| Formula | Space group | Functional | Result |
|---|---|---|---|
| Ga5O12RhSc2 | P-1, #2 | HSE06 hybrid DFT | computed E_g (with SOC) 3.67 eV |
| Li12AuZr4Nb3Te8O48 | P1 | r2SCANh | computed E_g (with SOC) 2.38 eV; ρ_calc 5.45 g/cm3; signed distance to the hull of all other phases (positive above) 38 meV/atom |
| Ba24F23N8Na | Cm, #8 | r2SCANh | computed E_g (with SOC) 0.73 eV; ρ_calc 4.94 g/cm3; signed distance to the hull of all other phases (positive above) 66 meV/atom |
| As8Ga9N | P1, #1 | HSE06 hybrid DFT | computed E_g (with SOC) 0.62 eV; ρ_calc 5.38 g/cm3; signed distance to the hull of all other phases (positive above) 89 meV/atom |
| O28ReS4Sb5 | P1, #1 | HSE06 hybrid DFT | computed E_g (with SOC) 2.80 eV |
| AlIn3S6 | I41/amd, #141 | HSE06 hybrid DFT | computed E_g (with SOC) 2.33 eV; ρ_calc 4.15 g/cm3; signed distance to the hull of all other phases (positive above) 35 meV/atom |
| Be4Cd15InS20 | P1, #1 | r2SCANh | computed E_g (with SOC) 0.68 eV; ρ_calc 4.53 g/cm3; signed distance to the hull of all other phases (positive above) 52 meV/atom |
| Na23AgSi12O36 | P1 | HSE06 hybrid DFT | computed E_g (with SOC) 4.75 eV; ρ_calc 2.77 g/cm3; signed distance to the hull of all other phases (positive above) 2 meV/atom |